DFT results

crystal  space group  case  functional  result
ordered In0.25Ga0.75Se  P21/m, no. 11  Sn replacing In, 1 out of 4  LDA  calculated HOMO-LUMO energy gap ΔEHL 0.000 eV
BiSbSe2Te  R3m  sheet, 2 layers  PBE+D3(BJ)  VBM depth below vacuum 5.29 eV